First-principles data

| crystal | symmetry | theory | result |
|---|---|---|---|
| Fe2 Ir1 | Cmcm, #63 | r²SCAN | electric field gradient (EFG) Vzz at iridium nuclei 1.58 ×10²¹ V/m²; EFG asymmetry parameter η at the Ir site 0.45; magnitude of e²qQ/h at the Ir site 31.2 MHz; frequency of the uppermost Ir NQR line 16.1 MHz |
| C18H20Au2N8 | P-1, #2 | r2SCAN+rVV10 | electric field gradient (EFG) Vzz at gold nuclei -91.3 ×10²¹ V/m²; EFG asymmetry parameter η at the Au site 0.07; magnitude of e²qQ/h at the Au site 1207 MHz; frequency of the uppermost Au NQR line 604 MHz |
| Au2 Pd3 Pt1 | P4/mmm, #123 | r²SCAN | electric field gradient (EFG) Vzz at platinum nuclei 0.40 ×10²¹ V/m²; EFG asymmetry parameter η at the Pt site 0.00; electric field gradient (EFG) Vzz at gold nuclei 0.44 ×10²¹ V/m²; EFG asymmetry parameter η at the Au site 0.00; magnitude of e²qQ/h at the Au site 5.88 MHz; frequency of the uppermost Au NQR line 2.94 MHz |
| Al15 Au1 La5 Pt4 | I4mm, #107 | r²SCAN | electric field gradient (EFG) Vzz at gold nuclei 1.09 ×10²¹ V/m²; EFG asymmetry parameter η at the Au site 0.00; magnitude of e²qQ/h at the Au site 14.4 MHz; frequency of the uppermost Au NQR line 7.20 MHz |